Q: What does DFT (PBEsol) give for 1/2⟨111⟩ screw dislocation with an S interstitial in W (Im-3m) (1/2⟨111⟩ dislocation, line along ⟨111⟩, one defect every 8.2 Å along the dislocation)?
A: The distance between S and its closest neighboring atom at the core is 2.26 Å, the Loewdin partial charge of the sulfur atom at the dislocation core is 0.35 e, the lowest-energy site to core center distance is 1.4 Å and the ΔV/V (Voronoi) of its most favorable site in the clean core is 2.8 %.

Task: estimate the r2SCAN meta-GGA result for S substituting for As at the Ga core of the Lomer edge dislocation in GaAs (F-43m) (Burgers vector 1/2⟨110⟩, line along ⟨110⟩, glide plane (001), core structure: 5/7 ring, one defect per 16.0 Å of line) (remark: the crystal between the cell's cores is strongly sheared).
Answer: nearest-neighbor distance of S at the dislocation core, charge state +1 2.34 Å, Loewdin partial charge of the sulfur atom at the dislocation core, for overall defect charge +1 -0.08 e, separation between the most favourable binding site and the centre of the dislocation core in charge state +1 3.5 Å and excess Voronoi volume, in the undecorated dislocation core, of the lowest-energy site for defect charge +1 -6.0 %